{"compound": "B2 NiAl", "space_group": "Pm-3m", "method": "WC", "DOS within ~0.2 eV of EF [states/eV per atom]": 0.412, "mean carrier speed at the Fermi energy [10⁵ m/s]": 7.048}
{"compound": "NbWO4", "space_group": "#119", "method": "DFT (r2SCAN)", "DOS within ~0.2 eV of EF [states/eV per atom]": 0.231}
{"compound": "IrPt2NiSi2", "space_group": "R-3m", "method": "DFT-PBE", "DOS within ~0.2 eV of EF [states/eV per atom]": 0.600}
{"compound": "MgAl", "space_group": "#10", "system": "-0.5% uniaxial strain along [001]", "method": "DFT-PBE", "remark": "doubtful", "DOS within ~0.2 eV of EF [states/eV per atom]": 0.449}
{"compound": "GeSiCSn", "space_group": "#160", "system": "+1.5% shear strain between [1-100] and [11-20]", "method": "DFT-PBEsol", "DOS within ~0.2 eV of EF [states/eV per atom]": 0.052, "energy relative to the unstrained structure [meV atom⁻¹]": 0.877, "τ_shear [GPa]": 1.013}
{"compound": "Heusler MnCo2Sb", "space_group": "#225", "method": "WC", "remark": "doubtful", "DOS within ~0.2 eV of EF [states/eV per atom]": 0.506, "spin polarization near EF [%]": -11.11}
{"compound": "AgCu2Al", "space_group": "#216", "system": "on the lattice of AgCu2Sn", "method": "rev-vdW-DF2", "DOS within ~0.2 eV of EF [states/eV per atom]": 0.303, "mean carrier speed at the Fermi energy [10⁵ m/s]": 11.88}
{"compound": "W3Ag", "space_group": "#10", "method": "DFT (r2SCAN)", "DOS within ~0.2 eV of EF [states/eV per atom]": 0.673}